Formula & Space group & Case & Theory & Smallest direct quasiparticle gap from G0W0 on top of r2SCAN [eV] & Difference between the direct and fundamental band gaps (G0W0 from r2SCAN) [eV] \\
\hline
LiYO2 & R-3m & - & G0W0 from r2SCAN & 7.44 & 0.58 \\
Cs$_2$LuYSi$_2$S$_8$ & P2$_1$, #4 & start: r²SCAN & G0W0 from r2SCAN & 4.81 & 0.03 \\